Computed values

Compound; Space group; Functional; Density of states within about 0.2 eV of the Fermi level [states/eV per atom]
Ca3Hf3Si2C2; P-4m2; DFT (PBEsol); 0.475